Calculated properties

formula	symmetry	functional	surface energy σ [J m-2]
triclinic Zr$_{16}$AsO$_{31}$(111) slab	#1	r2SCAN meta-GGA	1.0